## LaYRhCu (110) surface (F-43m, no. 216), 4.9 Å thin film
r2SCAN+SOC results
work function φ: 2.6 eV

## TaMo2C, (11-20) film, about 8 Å thick (on the ordered crystal's own axes), with Cr for the outermost Mo
DFT (PBEsol) results
work function φ: 4.0 eV

## BiSb3S3Te3, point defect Sn_Bi in a sheet, 1/4 substitution
MS0 results
work function φ: 5.0 eV

## NbAuAl (P63/mmc), (11-20) surface, 6.6 Å film
DFT (PBEsol) results
work function φ: 4.7 eV

## YCo2Zn (11-20) surface (R3m, no. 160), 6.0 Å thin film
DFT (r2SCAN) results
work function φ: 4.0 eV

## BaAuO2 (110) surface (C2/m, no. 12), 20.6 Å thin film
DFT (PBEsol) results
work function φ: 5.3 eV

## HfPdCuSi2 (100) surface (I-4m2, no. 119), 7.5 Å thin film
hybrid DFT (HSE06) results
work function φ: 4.3 eV

## NbW4Mo (11-20) surface (P3m1, no. 156), 4.5 Å thin film
DFT (r2SCAN) results
work function φ: 4.6 eV

## ThSb (Pm-3m), (110) surface, 8.1 Å film
hybrid DFT (HSE06) results
work function φ: 3.6 eV

## PdGeBi (100) surface (C2/m, no. 12), 17.5 Å thin film
TM results
work function φ: 4.2 eV

## TiW2Mn (110) surface (F-43m, no. 216), 8.6 Å thin film
DFT (r2SCAN) results
remark: doubtful
work function φ: 4.7 eV

## Pt2Cu (010) surface (Cmcm, no. 63), 11.5 Å thin film
TM results
work function φ: 5.4 eV

## NbRh2Al (110) surface (P4/mmm, no. 123), 8.1 Å thin film
DFT (PBEsol) results
work function φ: 4.6 eV

## Ti5Se4 (I4/m), (110) surface, 6.8 Å film
r2SCAN+SOC results
work function φ: 3.6 eV

## ZrMnP (010) surface (Pnma, no. 62), 5.4 Å thin film
DFT (PBEsol) results
work function φ: 4.1 eV

## BaPt4Si4 (100) surface (I4/m, no. 87), 8.4 Å thin film
BLYP results
work function φ: 3.5 eV